[r²SCAN] B₈MnMo₂V (R3m): shear modulus G = 216 GPa, Young's modulus (Y) = 513 GPa
[r²SCAN] Al₃BC₃ (Pnma): shear modulus G = 67 GPa, Young's modulus (Y) = 176 GPa; vs observed: Al3BC3 (phase not stated): shear modulus = 64 GPa (ceramic), Young's modulus = 163 GPa (ceramic)
[r²SCAN] O₄TcZr (I4̄m2): shear modulus G = 52 GPa, Young's modulus (Y) = 141 GPa
[GGA-PBEsol] Mg₃NiO₄ (I4/mmm): shear modulus G = 117 GPa, Young's modulus (Y) = 287 GPa
[r²SCAN] TaBe2C2 (P-3m1): shear modulus G = 240 GPa, Young's modulus (Y) = 553 GPa
[r²SCAN] ScNb(BO3)2 (R-3): shear modulus G = 69 GPa, Young's modulus (Y) = 184 GPa
[r²SCAN+U] IrO₁₂Sc₂Ti₃ (P321): shear modulus G = 84 GPa, Young's modulus (Y) = 220 GPa
[r²SCAN] Nb₂O₁₀V₅ (P1̄): shear modulus G = 62 GPa, Young's modulus (Y) = 152 GPa
[r²SCAN] CoGaMn₂ (P4/mmm): shear modulus G = 68 GPa, Young's modulus (Y) = 170 GPa
[r²SCAN] Al₃Nb₁₅Sn₂ (P4₂/m): shear modulus G = 44 GPa, Young's modulus (Y) = 121 GPa
[r²SCAN+U] Mo₂O₇Th₂ (Fd3̄m): shear modulus G = 90 GPa, Young's modulus (Y) = 235 GPa
[r²SCAN+U+rVV10] CuO₃Si (Pnma): shear modulus G = 69 GPa, Young's modulus (Y) = 183 GPa
[r²SCAN+rVV10] Ba5Ti4Ge(BO3)10 (R-3): shear modulus G = 47 GPa, Young's modulus (Y) = 123 GPa
[r²SCAN] Ge₁₄Ir₆Ni (Im3̄m): shear modulus G = 90 GPa, Young's modulus (Y) = 228 GPa
[r²SCAN] B₂MnMo₂ (P4/mbm): shear modulus G = 191 GPa, Young's modulus (Y) = 467 GPa
[r²SCAN] O₂Ru (I4/m): shear modulus G = 38 GPa, Young's modulus (Y) = 103 GPa